Computed values

| formula | symmetry | method | remark | E_mix (ref. RuAl₂ and RuGa₂, both Fddd) [meV atom⁻¹] |
|---|---|---|---|---|
| Ru2Al3Ga | C2 | optB88-vdW | doubtful: it includes the strain energy of another functional's geometry | -4.037 |